Computed values

Crystal  Symmetry  Case  Functional  Theoretical energy band gap [eV]
tetragonal Li2InGaS4  I-4, no. 82  -  HLE17  3.35
hexagonal ZrPtGe  P63mc, no. 186  -  r2SCAN meta-GGA  0.00
GeAs2Te4  R-3m  -  HSE06 hybrid DFT  0.47
MgMoN2  P63/mmc  +3% biaxial strain in the (0001) plane  HSE06 hybrid DFT  0.68
orthorhombic MgScWO4  Imma, no. 74  -  HSE06 hybrid DFT  0.00
InGaAl3Sb5  Imm2  -  TM  0.78
monoclinic Pd5Pb  C2/m, no. 12  -  HSE06 hybrid DFT  0.00
tetragonal NiCu2  I4/mmm, no. 139  -  HSE06 hybrid DFT  0.00
trigonal Mg2Al2S2Se3  P-3m1, no. 164  -  MGGAC  2.57
monoclinic GaAlS2Se  Cm, no. 8  (100)-plane biaxial strain: +0.5%  GW (G0W0 from HSE06)  3.66
cubic Cu2AlSi  Fm-3m, no. 225  -  DFT-LDA  0.00
orthorhombic GaVO4 (gallium vanadate)  Cmcm, no. 63  -  DFT (PBEsol)  3.11
hexagonal Mg4IrRhGe2  P-6m2, no. 187  -  DFT (PBEsol)  0.00
monoclinic Zn2Sn2PAs3  C2, no. 5  -  r2SCANh  1.05
cubic InGa7Sb8  F-43m, no. 216  -  B3LYP  0.75
In3SbS2  Fmmm  -  WC  0.00
monoclinic BaSr2Zn3O6  C2, no. 5  at 1.5 GPa  DFT-LDA  2.24
rhombohedral Al2PSb  R3m, no. 160  -  r2SCAN meta-GGA  0.67
rhombohedral Rb2K2CdP2  R-3m, no. 166  -  r2SCAN meta-GGA  1.04
tetragonal Sr2CaZn  P4mm, no. 99  -  r2SCAN meta-GGA  0.00
tetragonal Ti2Ag4Ni2B  I4/mmm, no. 139  lattice parameters set to Ti2Rh4Ni2B values  rMS-RPBEl  0.00
trigonal Ca3LaAl8  P3m1, no. 156  -  r2SCAN+SOC  0.00
rhombohedral Ca2Au3Si  R-3m, no. 166  -  HSE06 hybrid DFT  0.00
hexagonal CaCdOSe  P63mc, no. 186  -  DD-RSH-CAM  2.75